Calculated properties

MoF6 adsorbed on Mo(110) already carrying 5.3 CH3 adsorbates per square nanometre, periodic surface cell of 1.12 square nanometres / r²SCAN+rVV10//rev-vdW-DF2 (remark: the same calculation in rev-vdW-DF2 missed its lab check on clean surfaces; it binds differently on the clean surface) / change in adsorption energy relative to the clean surface (positive = weaker binding) 0.17 eV